| formula | case | functional | remark | effective k value along b over ±1 MV/cm | field-induced polarization at 1 MV/cm along the b axis, for the stiffer field polarity [μC cm⁻²] | stored energy density at 1 MV/cm along the b axis for the stiffer field polarity [J/cm³] | induced polarization along b at 1 MV/cm for the field polarity with the larger response [μC cm⁻²] | b-axis energy storage density (ESD) at 1 MV/cm in the softer sense [J/cm³] |
|---|---|---|---|---|---|---|---|---|
| perovskite-phase SrTiO3 with Hf occupying 3 of the Ti sites in 8 formula units | single-domain crystal at 0 K modeled by one zero-stress SQS, strain held fixed, space group P1, pseudocubic lattice constants a ≤ b ≤ c | LDA | the same calculation in r2SCAN+rVV10 missed its lab check; seems to include a switch that may be irreversible; the cell is polar, so this may be a frozen ferroelectric's response; omits the quantum motion that keeps real SrTiO3 non-polar | 170 | 6.14 | 2.80 | 23.78 | 5.64 |